Simulation summary

a-InGaZnO4, O atom (bonded to 2 In and 1 Ga; 3.77 Å from the defect) at an O vacancy holding one H (charge +1; as H on metal; the missing O was bonded to 1 In, 1 Ga and 1 Zn; nearest metals Ga at 2.0 Å, In at 2.3 Å, Zn at 2.5 Å, Ga at 2.8 Å and Ga at 3.2 Å); r2SCAN (remark: such values missed their lab check; a learned potential made the glass; the sign means little, as η is near 1); ¹⁷O NMR quadrupolar coupling parameter C_Q: -4.67 MHz; quadrupolar asymmetry parameter ηQ: 0.92